Simulation summary

Al2NP (P3m1), at 10 GPa / PET-OMAD-S+D3(BJ) (machine-learned potential) (remark: without LO-TO splitting) / ω_max(Γ): 775 cm^-1